Computed values

ordered Mg0.25Hg0.75S0.5Te0.5 (R3m, rhombohedral) by B3PW91 → calculated energy band gap 0.24 eV
B5N2As3 (Imm2) by DFT-PBEsol → lowest q = 0 optical phonon frequency ν_opt (minus sign if imaginary) 144.0 1/cm
MoRuV6 (P4/mmm, tetragonal) by PET-OMAD-S (machine-learned potential) → Voigt–Reuss–Hill shear modulus 54.09 GPa, E_Hill 149.2 GPa, elastic constant C11 275.3 GPa, elastic constant C12 199.9 GPa, elastic constant C13 144.8 GPa, elastic constant C33 328.5 GPa
W2Cr3Fe (Amm2), on the lattice of W2Cr3Mo by DFT-r2SCAN (remark: doubtful) → DOS near EF (about ±0.2 eV) 0.682 states/eV per atom, spin polarization near the Fermi level 33.89 %, largest single-site spin moment (m_max) 2.477 μ_B
PtRhW (Imm2, orthorhombic) by PET-OMAD-S (machine-learned potential) → bulk modulus B 297 GPa
half-Heusler IrSbTi, ε = +2.4% along [110], all other strain components zero by DFT-r2SCAN → strain energy Es 8.674 meV per atom, stress along the uniaxial loading direction (positive for tension) 6.136 GPa
N4Ta3W3 (P4mm, tetragonal) by DFT-PBEsol → DOS near EF (about ±0.2 eV) 0.290 states/eV per atom, Voigt–Reuss–Hill shear modulus 190.7 GPa, E_Hill 484.8 GPa, elastic constant C11 619.1 GPa, elastic constant C12 297.4 GPa, elastic constant C13 195.8 GPa
Ag4V (C2/m, monoclinic) by DFT-PBEsol → avg. NN distance at the Ag site (12 neighbors) 2.847 angstrom